Simulation summary

We ran r2SCAN meta-GGA on Y<sub>6</sub>AsSb<sub>5</sub> [C2/m] and found that its average bond length from Sb to its 6 closest atoms is 3.094 angstrom.